formula	case	functional	remark	energy of removal at the most favourable site found, using surface ligands where any are needed [eV]
O/Cu(111) with 6.1 O atoms nm⁻² adsorbed on the originally clean surface	removal of one surface atom as CuO(g), 0.66 nm² supercell	rev-vdW-DF2//r2SCAN+rVV10	not checked against measurements; an upper bound	5.21
originally adsorbate-free Si(111) in the (2×2) adatom/rest-atom reconstruction, with 2.6 H nm⁻² added by adsorption	removal of one surface atom as SiH2(g), 1.53 nm² supercell	HSE06//r2SCAN+rVV10	not checked against measurements; a rebuilt layer, which a real surface needn't reach; an upper bound	5.34
initially bare Si0.5Ge0.5(100), with buckled dimers (p(2×2)), after adsorbing 6.5 HCl per nm²	removal of one surface atom as SiCl3(g), 1.23 nm² cell	HSE06//r2SCAN+rVV10	not checked against measurements; a rebuilt layer, which a real surface needn't reach; an upper bound; one random arrangement of the alloy	2.45
initially bare a-Al$_2$O$_3$ after replacement of 2.7 O/nm² with F (2 F per O replaced)	removal of one surface atom as AlF3(g), 1.11 nm² supercell	RPBE//r2SCAN+rVV10	not checked against measurements; a rebuilt layer, which a real surface needn't reach; an upper bound; one patch of a glass that a learned potential made; the slab may be too thin	3.52
amorphous InGaZnO$_4$ with 6.0 HCl nm⁻² adsorbed on the clean surface	removal of one surface atom as ZnCl2(g), 1.16 nm² supercell	rev-vdW-DF2//r2SCAN+rVV10	not checked against measurements; a rebuilt layer, which a real surface needn't reach; an upper bound; one patch of a glass that a learned potential made	1.75
hydroxylated bixbyite In2O3(111), with 3.4 bridging OH per nm², after adsorbing 2.3 HF per nm²	removal of one surface atom as H2O(g), 1.78 nm² cell	r2SCAN+rVV10	not checked against measurements; a rebuilt layer, which a real surface needn't reach; an upper bound	1.38
amorphous HfO$_2$ with 10.0 HCl nm⁻² adsorbed on the clean surface	removal of one surface atom as HfCl4(g), 1.20 nm² supercell	r2SCAN+rVV10	not checked against measurements; a rebuilt layer, which a real surface needn't reach; an upper bound; one patch of a glass that a learned potential made	1.56
O/Al(110) with 2.2 O atoms nm⁻² adsorbed on the originally clean surface	removal of one surface atom as AlO(g), 0.90 nm² supercell	r2SCAN+rVV10	not checked against measurements; an upper bound	5.71
single-layer MoS$_2$ after substitution of 2 O for each of 2.9 S atoms per nm²	removal of one surface atom as MoO3(g), 1.40 nm² supercell	rev-vdW-DF2//r2SCAN+rVV10	not checked against measurements; a rebuilt layer, which a real surface needn't reach; an upper bound; its electronic state is in doubt; this coverage is unstable against its neighbours, or a lower structure was missed	4.79
Mo(110)-(2×1)-O (0.5 ML, threefold hollow sites) after adsorption of 3.6 Cl atoms/nm²	removal of one surface atom as MoO2Cl2(g), 1.12 nm² supercell	rev-vdW-DF2//r2SCAN+rVV10	not checked against measurements; a rebuilt layer, which a real surface needn't reach; an upper bound	7.05
O adsorbed on clean NiAl(110), coverage 26.0 nm⁻²	removal of one surface atom as NiO(g), 0.92 nm² supercell	r2SCAN+rVV10	not checked against measurements; a rebuilt layer, which a real surface needn't reach; an upper bound	8.08
F adsorbed on clean AlN(10$\bar{1}$0), coverage 4.3 nm⁻²	removal of one surface atom as AlF3(g), 0.93 nm² supercell	RPBE//r2SCAN+rVV10	not checked against measurements; a rebuilt layer, which a real surface needn't reach; an upper bound	5.78
Br/Ge(100), coverage 9.4 Br nm⁻², adsorbed on the clean p(2×2) buckled-dimer reconstruction	removal of one surface atom as GeBr2(g), 1.28 nm² supercell	rev-vdW-DF2//r2SCAN+rVV10	not checked against measurements; a rebuilt layer, which a real surface needn't reach; an upper bound	0.67